When a Be dopant on a B site (Be$_{\mathrm{B}}$) in h-boron nitride (at the measured lattice, charge 0, spin 1/2, about C2v symmetry, nucleus: N with 3 B at 1.44 to 1.47 Å, 4.45 Å from the atom with the most spin) is calculated with HSE06 (remark: the sign means little, as η is near 1), the ¹⁴N nuclear quadrupole coupling constant is 0.34 MHz and the asymmetry parameter η is 0.92.
When a Hf dopant on a Si site complexed with a C dopant on a Si site (Hf$_{\mathrm{Si}}$–C$_{\mathrm{Si}}$) in beta-silicon nitride (charge -1, spin 1/2, about Cs symmetry, nucleus: N with 1 C at 1.46 Å and 2 Si at 1.74 to 1.78 Å, 1.46 Å from the atom with the most spin, mean of 2 alike) is calculated with DD-PBE0 on HSE06 geometries (remark: the sign means little, as η is near 1), the ¹⁴N nuclear quadrupole coupling constant is -3.35 MHz.